Simulation summary

We ran HSE06 on orthorhombic LaSc₂IrTe₆ (Cmc2₁, orthorhombic) and found that its formation enthalpy is -1.21 eV per atom.